Simulation summary

rhombohedral Ga₃WHf₂ (#166) by HSE06 => lowest optical-branch frequency at the BZ center (negative for an imaginary mode) 76.83 cm⁻¹
Ba2La4SO7 (R3m), +4.5% biaxial strain in the (0001) plane by HSE06 => lowest optical-branch frequency at the BZ center (negative for an imaginary mode) 52.74 cm⁻¹